DFT results

At the DFT (PBE) level, a thin film exposing the (10-10) face of tungsten mononitride (roughly 8 Å in thickness, outermost W sites occupied by Ta) shows a mean distance to the nearest neighbour of 2.008 Å, a height between the outermost atoms of 6.166 Å and a distance from a replaced site to the nearest atom of the rest of the film of 1.998 Å.